Computed values

[r²SCAN+rVV10] cubic HfMg₄O₈Sn in F4̄3m, neutral Li at an interstitial site, 28-atom cell (remark: doubtful): cell spin magnetic moment = 0.111 μ_B, max. atomic spin moment ms = 0.028 μ_B
[vdW-DF3-opt2] CaZn4Al2 in I4/mmm, (101) surface, 12.3 Å film (remark: doubtful): density of states within about 0.2 eV of the Fermi energy = 0.454 states/eV per atom
[DFT (PBEsol)] cubic Cu₄MgPt in F4̄3m, Ag dopant on a Mg site, 1 in 4: substitution energy = 1.19 eV
[PBE0] monoclinic CrCuGeS₄ in C2/m: computed largest Eg near the Fermi energy = 1.388 eV, computed E_gap (HOMO-LUMO) = 1.388 eV, max. atomic spin moment ms = 2.936 μ_B
[HSE06 hybrid DFT] cubic InPd₇ in Fm3̄m, Ag dopant on an In site, 1 in 4: substitution energy = 2.25 eV
[DFT (PBEsol)] tetragonal Pd₂ScTi in P4/mmm, neutral Sc vacancy, 32-atom cell, from the pure elements: E_f = 1.84 eV
[HSE06 hybrid DFT] trigonal hafnium digermanide in P3₂12, Ta dopant on a Hf site, 1 in 9: substitution energy = 0.43 eV
[PBEsol+D3(BJ)] tetragonal LiNa₂PSe₄ in I4̄: hole effective mass (harmonic mean over directions) = 0.943 m_e